Computed values

r2SCAN+rVV10 predicts that tetragonal Cd1 Cl6 In2 Pb1 (P4mm) has an electron band mass of 0.52 mₑ.

r2SCAN+rVV10 gives C12H28N12O2 (P-1) an electron band mass of 21.00 mₑ.

r2SCAN+rVV10 gives monoclinic La1 S6 Sm2 Tl3 (C2/m) an electron band mass of 1.10 mₑ.

r2SCAN+U predicts that Ni2Mn3Fe(PO4)6 (P1) has an electron band mass of 1.30 mₑ.